Computed values

Crystal	Space group	Case	Functional	Result
Sc3NiC4	Immm	Ti substituting for Sc (8-fold site), 1 in 12	HSE12s	electronic density of states near the Fermi level (within about 0.4 eV) 0.186 states/eV per atom
MnFe₃Al₄	P4/mmm	Ni_Fe (site 2 of 2), 1/12 substitution	PBEsol	electronic density of states near the Fermi level (within about 0.4 eV) 0.953 states/eV per atom; spin polarization near EF -49.11 %; net spin magnetic moment per cell 13.82 μB; maximum spin magnetic moment on a single atom 2.152 μB
SrAgSi	P6₃/mmc	Ca_Sr, 1/8 substitution	HSE06	electronic density of states near the Fermi level (within about 0.4 eV) 0.555 states/eV per atom
Pt₉ZnSn₂	P4/mmm	Pb_Sn, 1/8 substitution	PBEsol	electronic density of states near the Fermi level (within about 0.4 eV) 0.533 states/eV per atom